Computed values

At the HSE06 level, monoclinic SnPb4Se5S (C2/m, #12) shows an electronic DOS in a window of about ±0.4 eV centered on the Fermi energy of 0.199 states/eV per atom.
According to PBEsol, Cr3Ta2NbC6 (P3m1) has an electronic DOS in a window of about ±0.4 eV centered on the Fermi energy of 0.588 states/eV per atom, a spin polarization P close to the Fermi level of 32.44 % and a largest single-site spin moment (m_max) of 1.493 Bohr magnetons.
At the WC level, Hf substituting for Rh in CsCl-type RhIn (Pm-3m) (1 in 16) shows an electronic DOS in a window of about ±0.4 eV centered on the Fermi energy of 0.546 states/eV per atom.
At the HSEsol level, a silicon atom occupying a copper lattice site (SiCu) in monoclinic Cu2SnTe3 (Cm, #8) (1 in every 10 substituted) shows an electronic DOS in a window of about ±0.4 eV centered on the Fermi energy of 0.173 states/eV per atom.
At the MGGAC level, Y substituting for Zr in Zr2ZnGa3 (R-3m) (1 in 8) shows an electronic DOS in a window of about ±0.4 eV centered on the Fermi energy of 0.439 states/eV per atom.
At the PBEsol level, a neutral vanadium vacancy (Vac_V) (next to 4 Al and 10 V) in orthorhombic V3Al (Cmmm, #65) (supercell of 36 atoms) shows an electronic DOS in a window of about ±0.4 eV centered on the Fermi energy of 1.130 states/eV per atom.
According to HSE03, a neutral Sn vacancy (next to 4 Ge) in SnGe4Si (Pm) (24-atom cell) has an electronic DOS in a window of about ±0.4 eV centered on the Fermi energy of 0.133 states/eV per atom.
According to BLYP, a silicon atom occupying a carbon lattice site (SiC) (next to 1 Al and 3 W) in trigonal WAlC2 (P3m1, #156) (1 in every 18 substituted) has an electronic DOS in a window of about ±0.4 eV centered on the Fermi energy of 0.337 states/eV per atom.
According to LDA, Sc3ZrSn2 (P-4m2) has an electronic DOS in a window of about ±0.4 eV centered on the Fermi energy of 0.915 states/eV per atom.
At the BEEF-vdW level, trigonal Zr6CuBi2 (P31m, #157) shows an electronic DOS in a window of about ±0.4 eV centered on the Fermi energy of 0.872 states/eV per atom.
At the HSE06 level, a zinc atom occupying a platinum lattice site (ZnPt) in cubic PtAg3 (Pm-3m, #221) (1 in every 8 substituted) shows an electronic DOS in a window of about ±0.4 eV centered on the Fermi energy of 0.204 states/eV per atom.
At the HSE06 level, a neutral silicon-on-phosphorus antisite defect (SiP) in tetragonal Ca2Cu4Si3P (P4mm, #99) (supercell of 40 atoms) shows an electronic DOS in a window of about ±0.4 eV centered on the Fermi energy of 0.215 states/eV per atom.
At the AM05 level, a neutral La vacancy in LaNiAl4Ge2 (R-3m) (32-atom cell) shows an electronic DOS in a window of about ±0.4 eV centered on the Fermi energy of 0.345 states/eV per atom.
At the r2SCAN level, a cadmium atom occupying a silver lattice site (CdAg) (13-fold site) in monoclinic TiAg2Cu3Al4 (Cm, #8) (1 in every 6 substituted) shows an electronic DOS in a window of about ±0.4 eV centered on the Fermi energy of 0.476 states/eV per atom.
According to HSE06, an antimony atom occupying a bismuth lattice site (SbBi) in tetragonal YZrBi (I4/mmm, #139) (1 in every 10 substituted) has an electronic DOS in a window of about ±0.4 eV centered on the Fermi energy of 0.805 states/eV per atom.
According to MGGAC, a neutral selenium vacancy (VSe) in orthorhombic Nb4GaTe6Se2 (Imm2, #44) (supercell of 26 atoms) (remark: doubtful: the average over energy may be far from the value at the Fermi level itself, and can even change the other way) has an electronic DOS in a window of about ±0.4 eV centered on the Fermi energy of 0.381 states/eV per atom.
At the PBEsol level, tetragonal Ba2AgZn7 (P-4m2, #115) shows an electronic DOS in a window of about ±0.4 eV centered on the Fermi energy of 0.619 states/eV per atom.
According to SOGGA, a germanium atom occupying an aluminum lattice site (GeAl) (site 5 of 5) in tetragonal Ag3Al5 (P4mm, #99) (1 in every 20 substituted) has an electronic DOS in a window of about ±0.4 eV centered on the Fermi energy of 0.334 states/eV per atom.
According to r2SCAN, a hafnium atom occupying a tantalum lattice site (HfTa) in cubic TaCo7 (Fm-3m, #225) (1 in every 4 substituted) has an electronic DOS in a window of about ±0.4 eV centered on the Fermi energy of 0.724 states/eV per atom, a spin polarization P close to the Fermi level of -67.67 %, a net spin magnetic moment per cell of 39.68 Bohr magnetons and a largest single-site spin moment (m_max) of 2.068 Bohr magnetons.
According to HSE06, tetragonal VPd5As (P4/mmm, #123) has an electronic DOS in a window of about ±0.4 eV centered on the Fermi energy of 0.251 states/eV per atom, a spin polarization P close to the Fermi level of 34.27 % and a largest single-site spin moment (m_max) of 2.022 Bohr magnetons.
At the PBEsol level, a rubidium atom occupying a barium lattice site (RbBa) (site 1 of 2) in 6H-BaRuO3 (1 in every 6 substituted) shows an electronic DOS in a window of about ±0.4 eV centered on the Fermi energy of 0.655 states/eV per atom.
At the LDA level, hexagonal Ag2V3S6Te (P-62m, #189) shows an electronic DOS in a window of about ±0.4 eV centered on the Fermi energy of 0.454 states/eV per atom.
At the LDA level, cubic Ba2YSnO6 (Fm-3m, #225) shows an electronic DOS in a window of about ±0.4 eV centered on the Fermi energy of 0.738 states/eV per atom.
According to HSE06, Zr substituting for Ti in TiTa2Nb3C3 (R3) (1 in 4) has an electronic DOS in a window of about ±0.4 eV centered on the Fermi energy of 0.390 states/eV per atom.